Computed values

- In₂AlPAs₂ in P3̄m1, neutral P interstitial, 24-atom simulation cell, with respect to the elemental phases: GGA-PBEsol defect formation enthalpy ΔH_f 0.46 eV
- palladium gold antimonide (PdAuSb₄) in P4/mmm: WC N(E) within ~0.4 eV of E_F 0.374 states/eV per atom
- Ta₅Bi intermetallic in P2/m: HISS N(E) within ~0.4 eV of E_F 0.479 states/eV per atom
- cadmium zinc sulfide (CdZnS₂) in F4̄3m: DD-RSH-CAM calculated widest band gap in the vicinity of the Fermi level 3.032 eV, calculated E_LUMO − E_HOMO 3.032 eV
- hafnium zirconium molybdenum nitride (HfZrMoN₃) in P6̄m2, substitutional Ti impurity at the Zr site (site 1 of 2), 1 out of 8: BEEF-vdW N(E) within ~0.4 eV of E_F 0.551 states/eV per atom
- CdHgSSe(112̄0) in P3m1, 6.4 Å slab: HSE calculated min. direct gap 2.346 eV
- In3AlP3As in Pmm2, neutral As vacancy, 32-atom cell, from the pure elements: LDA (remark: doubtful) defect formation enthalpy ΔH_f 2.30 eV
- MnFe₂CoNi₆ intermetallic in P2₁/m: r²SCAN cell volume per atom 11.1 Å^3/atom
- Ag₄In intermetallic in I4/m: optB88-vdW N(E) within ~0.4 eV of E_F 0.275 states/eV per atom
- lead cadmium sulfide (Pb₄CdS₅) in I4: LDA calculated widest band gap in the vicinity of the Fermi level 0.838 eV, calculated E_LUMO − E_HOMO 0.838 eV
- Ca₃Ni₄Cu₄ intermetallic in I4̄2m, substitutional Ag impurity at the Cu site, 1 out of 12: r²SCAN energy of substitution 0.08 eV
- Y₄Ga₃Al intermetallic in Pmm2, neutral interstitial Xe atom, 32-atom simulation cell, with respect to the elemental phases: r2SCAN+rVV10 defect formation enthalpy ΔH_f 5.73 eV
- ZrGa₂Al₃ intermetallic in C2/c, (001)-oriented surface, 3.9 Å slab: LDA (remark: doubtful: it includes the strain energy of another functional's geometry) γ_surf 1.29 J m-2
- HgZnSSe in R3m, neutral S monovacancy, supercell size: 28 atoms: HSE calculated widest band gap in the vicinity of the Fermi level 1.320 eV, calculated E_LUMO − E_HOMO 1.320 eV
- Fe4Ir in I4/m, (110) surface, 9.1 Å film: HSE calculated E_g 0.00 eV
- Rb₂PdCl₃I(110) in Amm2, 4.1 Å slab: sX-LDA calculated min. direct gap 2.820 eV